DFT results

rhombohedral Sr₆MoW₃O₁₈ (space group R3) by r2SCAN meta-GGA -> formation energy -2.86 eV/atom
monoclinic VTeS (space group P2/m), spin-polarized, FM by rVV10 -> formation energy -0.62 eV/atom
orthorhombic Pd₆CoAl₂ (space group Fmmm) by r²SCAN+rVV10 (remark: not the ground state) -> formation energy -0.55 eV/atom
tetragonal BaPt₃B (space group P4mm) by RPA@r²SCAN -> formation energy -0.49 eV/atom